Calculations on Ru2IrSi3 in P4/mmm, No. 123 with LDA (VWN) yield an electronic density of states near the Fermi level (within about 0.4 eV) of 0.553 states/eV per atom. With r²SCAN, we obtain for BaAgPb in Cmcm, No. 63 an electronic density of states near the Fermi level (within about 0.4 eV) of 0.886 states/eV per atom. Calculations on ZnPt17Si9 in Cm, No. 8 with TM yield an electronic density of states near the Fermi level (within about 0.4 eV) of 0.136 states/eV per atom. With HSE, we obtain for the Mn_Ir defect in Ca3Ir2Ge4 in C2/m, No. 12 (site fraction 1/8) an electronic density of states near the Fermi level (within about 0.4 eV) of 0.337 states/eV per atom, a spin polarization P close to the Fermi level of -2.63 %, a net spin magnetisation per cell of 3.603 Bohr magnetons and a largest atomic spin magnetic moment of 3.798 Bohr magnetons. With r²SCAN, we obtain for Ca2Pt3Sb in R-3m an electronic density of states near the Fermi level (within about 0.4 eV) of 0.415 states/eV per atom. With optB88-vdW, we obtain for the Lu_Ti defect in TiN (site fraction 1/16) an electronic density of states near the Fermi level (within about 0.4 eV) of 0.411 states/eV per atom. Calculations on ScHf2NbCo8 in R3m, No. 160 with r²SCAN yield an electronic density of states near the Fermi level (within about 0.4 eV) of 1.243 states/eV per atom. With HISS, we obtain for the Pt_Ni[0] defect (site 2 of 2) in CoPtNi6 in P-6m2, No. 187 (cell size N_atoms = 24) (remark: doubtful: the cells may be in different spin or electronic states, so their differences needn't come from the stated change) an electronic density of states near the Fermi level (within about 0.4 eV) of 0.225 states/eV per atom, a spin polarization P close to the Fermi level of -9.98 %, a net spin magnetisation per cell of 22.33 Bohr magnetons and a largest atomic spin magnetic moment of 1.945 Bohr magnetons.